{"formula": "molybdenum (110) (clean starting surface, added fluorine coverage 4.8 nm⁻²)", "case": "recoil ejection of MoF from the surface, kick along the outward normal to the group MoF as a whole with ligands that it shared with its neighbours, which has 10 Mo-Mo, 1 Mo-F and 2 F-Mo bonds to the surface and whose Mo lies 1.37 Å below the highest atom, 0.84 nm² cell at 0 K, one trajectory after a recoil of 9.81 eV", "xc": "r2SCAN molecular dynamics", "max atomic displacement (slab atoms, at the time of MoF escape) [Å]": 0.55}
{"formula": "H at an interstitial site in amorphous In-Hf oxide (In:Hf = 5:1 at. ratio)", "case": "155-atom sample no. 1", "xc": "DD-PBE0 + transition-state theory with r2SCAN prefactors", "remark": "a learned potential made the glass; the activation energy is too high, to judge by measurements on In-Ga-Zn oxides", "activation energy of the defect diffusion coefficient, charge +1, 100–400 °C [eV]": 1.28, "log₁₀(D₀ / cm² s⁻¹) for charge state +1, 100–400 °C": -1.3}
{"formula": "gas-phase dissociative ionization e⁻ + Ti(OMe)4(SMe2) → Ti(OMe)3(SMe2) + OCH3⁺ (rearranged) + 2 e⁻", "xc": "PBE0-D3(BJ)//ωB97X-D3(BJ)", "remark": "not checked against measurements", "thermodynamic threshold energy at 0 K [eV]": 11.11}
{"formula": "H at an interstitial site in amorphous Sn-Zn oxide (Sn:Zn = 1:2 at. ratio)", "case": "charge +1, as a hydroxyl whose O is bonded to Zn at 1.96 Å, Zn at 2.03 Å, with the next O 1.65 Å from H", "xc": "DFT (r2SCAN)", "remark": "a learned potential made the glass; this method's wavenumbers just missed their lab check", "harmonic vibrational frequency of the O-H stretch [cm-1]": 3056, "r(O–H) [Å]": 0.997, "net Bader charge of H [e]": 0.62}
{"formula": "HfO2 (amorphous, 6.7 surface OH per nm²)", "case": "surface O atom (bonded to H and Hf, and to Si of the adsorbate; accepting an H bond from O; level with the adsorbate-free surface's top heavy atom) beside intact adsorbed SiF2, coverage 0.84 per nm²", "xc": "r2SCAN+rVV10", "remark": "one small patch, and a learned potential made the glass", "O-H bond distance [Å]": 0.96, "O-Hf bond distance [Å]": 2.27, "surface–adsorbate O–Si bond length [Å]": 1.79, "H···A contact length of the accepted hydrogen bond (D = O) [Å]": 2.03}
{"formula": "BN", "sg": "F-43m", "case": "Co on B's site, neutral, 2 unpaired electrons, 1e20 defects/cm³", "xc": "HSE06 (partly with r2SCAN force constants) + T-matrix and Boltzmann transport", "remark": "the same calculation in r2SCAN missed its lab check; leaves out scattering by the defect's spin or reorientation; rough, as its electronic state depends on the k-points; the force constants are rough", "mode-averaged phonon scattering rate at 3 THz due solely to defect-induced mass disorder [ns⁻¹]": 0.38, "mode-averaged phonon scattering rate at 4 THz due solely to defect-induced mass disorder [ns⁻¹]": 1.4, "mode-averaged phonon scattering rate at 6 THz due solely to defect-induced mass disorder [ns⁻¹]": 13, "mode-averaged phonon scattering rate at 8 THz due solely to defect-induced mass disorder [ns⁻¹]": 140, "mode-averaged phonon scattering rate at 12 THz due solely to defect-induced mass disorder [ns⁻¹]": 160, "mode-averaged phonon scattering rate at 16 THz due solely to defect-induced mass disorder [ns⁻¹]": 69}
{"formula": "reaction of HCl with the aluminum silicate model compound Al(OH)2(H2O)-OSi(OH)3 to break the Al–O bond under aqueous conditions", "case": "3 further explicit waters, etchant at 1 mol/L, its parts already together, a path on which the metal first binds the new group", "xc": "LC-ωPBE-D3(BJ)/SMD//B3LYP-D4", "remark": "this method missed its lab check; the change with temperature is unreliable; the metal has fewer neighbors than in many solids, so may react far more easily than its film; the metal may hold too few waters; ωB97M-V's barriers on metals are below measured ones; forms with a further bridge, which can be much lower, were left out", "log₁₀(k_TST/s⁻¹) per bond (80 °C, [preassociated etchant] = 1 M)": 4.1}
{"formula": "H-terminated Si(100)-(2×1) with one H per dimer atom", "case": "reaction Si-H* + SiH2Me2 → Si-SiHMe2* + H2 (ligand exchange on a hydrogen-ended surface), 1.18 nm² cell", "xc": "transition-state theory on rev-vdW-DF2//r2SCAN+rVV10", "remark": "not checked against measurements", "log10(r/s⁻¹) per free site from the gas at 1 Torr and 100 °C": -22.2, "log10(r/s⁻¹) per free site from the gas at 1 Torr and 200 °C": -17.0, "log10(r/s⁻¹) per free site from the gas at 1 Torr and 300 °C": -13.6, "log10(r/s⁻¹) per free site from the gas at 1 Torr and 400 °C": -11.1, "log10 of the first-order rate constant in s⁻¹ for barrier crossing from the adsorbed state at 100 °C": -14.9, "log10 of the first-order rate constant in s⁻¹ for barrier crossing from the adsorbed state at 200 °C": -9.0}
{"formula": "the first transition state in the aqueous cleavage of the Hf-O bond of Hf(OH)3-OY(OH)2(H2O) (a cluster model of doped or mixed HfO2) by H2O2 (keeping its O-O bond)", "case": "3 further explicit waters, etchant at 1 mol/L, a path on which the metal first binds the new group; at this point: Hf-O forms and H transfer", "xc": "ωB97M-V/SMD//B3LYP-D4", "Hf-O WBO (bond to leaving group)": 0.55, "q_IAO(central Hf) [e]": 1.78, "IAO-derived partial atomic charge on the O being displaced [e]": -0.82, "WBI of the forming Hf–O bond": 0.04}
{"formula": "amorphous 1:3:6 indium-gallium-zinc oxide", "case": "O atom (bonded to 1 In and 2 Ga; 3.08 Å from the defect) at an O vacancy (charge +2; the missing O was bonded to 2 Ga and 1 Zn; nearest metals Ga at 1.8 Å, Zn at 1.9 Å, Ga at 2.7 Å, In at 3.1 Å and Zn at 3.1 Å)", "xc": "DFT (r2SCAN)", "remark": "not checked against measurements; a learned potential made the glass; without the cell's charged background, about 0.2 eV higher per unit of positive charge; with the core hole its sign may differ", "initial-state O 1s core-level binding energy shift relative to the O average in the defect-free film [eV]": -0.16, "initial-state ΔBE(O 1s) vs. the same atom without the defect [eV]": -0.38}
{"formula": "Gd-doped polar orthorhombic HfO2 (Pca2₁) with Gd on 6.25% of cation sites and charge-compensating vacancies on 1.56% of O sites", "case": "(001) film at -1% biaxial strain, one quasi-random Hf30Gd2O63 cell, lowest unconstrained path found for polarization reversal in 32 formula units", "xc": "DFT (r2SCAN)", "remark": "not checked against measurements; the path passes a structure below both polar states", "ferroelectric switching barrier [meV per formula unit]": 31.7}
{"formula": "Si3N4 on polar Al0.25Ga0.75N surfaces", "case": "Si atom (bonded to 2 N at 1.81 to 1.85 Å and 2 Si at 2.25 to 2.32 Å; 1.1 Å from the defect's centre; 3.7 Å into the amorphous Si3N4 from the interface at the N face (000-1) of Al0.25Ga0.75N) at an N vacancy (charge -1; 3.7 Å into the amorphous Si3N4 from the interface at the N face (000-1) of Al0.25Ga0.75N) in a stack", "xc": "hybrid DFT (HSE06)", "remark": "one small model of the interface", "IAO partial charge on Si in the ground state [e]": 0.63}
{"formula": "wurtzite aluminium nitride", "sg": "P6_3mc", "case": "defect pair of a Ga atom occupying an Al lattice site and a Ca atom occupying an Al lattice site, charge 0, spin 1/2, about C1 symmetry, nucleus: N with 3 Al at 1.88 to 1.90 Å and 1 Ga at 1.91 Å, 2.85 Å from the atom with the most spin", "xc": "hybrid DFT (HSE06)", "p-projected spin magnetization within the atom's PAW sphere [electrons]": 0.047}
{"formula": "monoclinic gallium sesquioxide", "case": "defect pair of the Ga vacancy and a Ti atom occupying a Ga lattice site, charge +1, spin 1/2, on the Ga site with 4 O at a mean 1.84 Å and the Ga site with 4 O at a mean 1.84 Å, about C2 symmetry, nucleus: Ga with 4 O at 1.82 to 1.87 Å, 3.53 Å from the atom with the most spin, mean of 2 alike", "xc": "DD-PBE0 on HSE06 geometries", "remark": "the ground state is unsure; may be spin-contaminated", "C_Q(⁶⁹Ga) [MHz]": -24.3, "atomic spin population (Voronoi partitioning) [electrons]": 0.004}
{"formula": "magnesium monoxide", "sg": "Fm-3m", "case": "defect pair of a Sc atom occupying a Mg lattice site and a B atom occupying a Mg lattice site, in its lowest form at each charge", "xc": "DFT (r2SCAN)", "remark": "not checked against measurements", "relaxation volume in charge state +1 with the Fermi level at the valence band maximum [Å3]": 5.9, "charge-state +1 relaxation volume, Fermi level pinned to the conduction band edge [Å3]": 15.7}
{"formula": "Cp-covered NiAl(100) surface terminated by Al", "case": "1.49 nm² cell", "xc": "rev-vdW-DF2", "remark": "not checked against measurements", "average formation energy per adsorbed species at 4.7 per square nanometre, relative to CH4 and H2 in the gas phase [eV]": 4.94}
{"formula": "aqueous reaction HOOCCOOH + Al(OH)2(NHAl(OH)2(H2O))(H2O) → Al(OH)2(OC(O)(C(O)(OH)))(H2O) + Al(OH)2(NH2)(H2O)", "case": "undissociated molecules at 1 mol/L in pure water, no explicit solvent", "xc": "LC-ωPBE-D3(BJ)/SMD//B3LYP-D4", "remark": "checked against only a few measurements", "free energy of reaction ΔG_r (T = 25 °C) [kJ/mol]": -53.4}
{"formula": "otherwise clean InAs(001)-β2(2×4)", "case": "reaction Cl* + H* → HCl(g) (recombinative desorption) at a threefold atom at the trench's edge and the dimer atom that it bears (In-Cl and As-H), 2.96 nm² cell", "xc": "r2SCAN+rVV10", "remark": "not checked against measurements", "energy of reaction to the separated products [eV]": 1.29, "surface reaction energy excluding product desorption [eV]": 0.96, "desorption energy of the volatile product [eV]": 0.33}
{"formula": "α-quartz silicon(IV) oxide", "case": "Tc atom occupying a Si lattice site, charge +1, spin 1, about C2 symmetry, nucleus: Si with 4 O at 1.59 to 1.67 Å, 3.21 Å from the atom with the most spin, mean of 2 alike", "xc": "DD-PBE0 on HSE06 geometries", "remark": "the isotropic part lacks core polarization", "isotropic hyperfine constant a(²⁹Si) [MHz]": -6.18, "axial component b of the ²⁹Si hyperfine tensor (A∥ = a + 2b) [MHz]": -1.00}
{"formula": "Al3Ru2", "sg": "I4/mmm", "case": "vacancy-mediated Be diffusion, on Al's site, paired with a vacancy of Al", "xc": "RPBE on r2SCAN geometries", "remark": "the same calculation in r2SCAN missed its lab check", "diffusion activation energy at constant vacancy concentration [eV]": 0.88}
{"formula": "V_O defect in the vicinity of the interface between Al2O3 and the In-terminated (001) surface of InAs", "case": "0.4 Å into the amorphous Al2O3 from interface 1, the upper cation-terminated (001) face of InAs against Al2O3", "xc": "TASK", "remark": "one site in one model; shallow levels aren't counted; includes a wider rearrangement of the stack; a lower structure may be missing", "most stable defect charge state with the Fermi energy at the valence-band maximum of InAs [e]": 2, "stable charge state at the CBM of InAs [e]": 0.00}
{"formula": "perovskite-type SrHfO3 in which indium replaces 1 of the hafnium atoms and fluorine replaces 1 of the oxygen atoms in 8 formula units", "case": "lowest arrangement found, stress-free, space group P1, pseudocubic axes a ≤ b ≤ c, single domain at 0 K and fixed strain", "xc": "r2SCAN+rVV10 with PBEsol's Born charges and ε∞", "remark": "this method missed its lab check", "minimum eigenvalue of the total (electronic + ionic) dielectric tensor": 21.9, "second-largest principal static dielectric constant": 25.4, "largest principal static dielectric constant": 26.5}
{"formula": "Al2O3 (amorphous, 7.2 surface OH per nm²)", "case": "C atom (in C16H41HfN4; bonded to 2 H, N and C; C-N 1.46 Å, C-C 1.53 Å; one of 7 alike) of reacted Hf(NEt2)4 (turned into C16H41HfN4 (with H from the slab, on O)), coverage 0.45 per nm²", "xc": "PBEsol ΔSCF on r2SCAN+rVV10 geometries", "remark": "not checked against measurements; one small patch, and a learned potential made the glass; the surface is metastable, as it has a lower form; other products may be lower", "core-level C 1s binding-energy shift (relative to C bonded to 2 H, N and C in gaseous Hf(NEt2)4, a mean over 8 such atoms) [eV]": -0.34}
{"formula": "the reactant complex of the gas-phase ligand exchange Mo((CH3)3CN)2(N(CH3)2)2 + Al(CH3)3 → Mo((CH3)3CN)2(N(CH3)2)(CH3) + Al(N(CH3)2)(CH3)2", "case": "singlet", "xc": "ωB97M-V//ωB97X-D3(BJ)", "remark": "not checked against measurements", "ΔH_298 with respect to the isolated reactants [kJ/mol]": -112.4}